With r2SCAN+rVV10, we obtain for the ligand transfer O* + COF2 → O-COF* + F*, which hands F to a top Si atom (originally bonded to 4 O) on amorphous SiO₂ at a free-OH density of 1.4 nm⁻² (1.45 nm² slab cell) (remark: one patch of a glass that a learned potential made; the site is in a strained three-membered ring; the surface is metastable, as it has a lower form) a d(F–Si) of the new bond in the product of 1.60 Å and a d(C–O) of the new bond in the product of 1.32 Å.